DFT results

| Formula | Space group | System | Method | Remark | Strain normal to the (001) plane [%] |
|---|---|---|---|---|---|
| ScZr2MgN | P4/mmm | +2.4% biaxial strain in the (001) plane | r²SCAN | - | -1.439 |
| Al3P2Sb | I-4m2 | biaxially strained by -2% in the (001) plane | r²SCAN | - | 1.931 |
| Nb3Ru4Cu | I4/mmm | -2.4% biaxial strain in the (001) plane | r²SCAN | - | 2.563 |
| SnZnCu2S4 | I-4 | biaxially strained by -1.2% in the (001) plane | r²SCAN | - | 1.475 |
| Rb2MnI4 | I4/mmm | -0.75% biaxial strain in the (001) plane | HSE06 | - | 0.545 |
| CuAl2-type NiTa2 | I4/mcm | biaxially strained by +3% in the (001) plane | r²SCAN | - | -2.059 |
| HfZrO4 | I-4m2 | +1.5% biaxial strain in the (001) plane | r²SCAN | - | -1.778 |
| NiSc2Mg2 | I4/mmm | biaxially strained by -2% in the (001) plane | r²SCAN | - | 3.608 |
| NbTlNa2O4 | I-42m | biaxially strained by -2% in the (001) plane | r²SCAN | - | 4.023 |
| MoCs2F5 | P4/mmm | biaxially strained by +0.75% in the (001) plane | HSE06 | not the ground state | -0.130 |
| Ba2HfS4 | I4/mmm | -1.5% biaxial strain in the (001) plane | r²SCAN | - | 0.820 |
| ordered MgS0.5Se0.5 | I-42d | biaxially strained by -3% in the (001) plane | r²SCAN | - | 3.918 |
| CdIn2F4 | I4/mmm | biaxially strained by +3.6% in the (001) plane | r2SCAN+rVV10 | - | -2.866 |
| NbScO4 | Cmc21 | biaxially strained by +1.6% in the (001) plane | HSE06 | - | -0.792 |
| Ca4Pt2FeNiN2 | I4/mmm | -1.6% biaxial strain in the (001) plane | r²SCAN | - | 1.077 |
| Pd4Mo | I4/m | biaxially strained by +1% in the (001) plane | r²SCAN | - | -1.249 |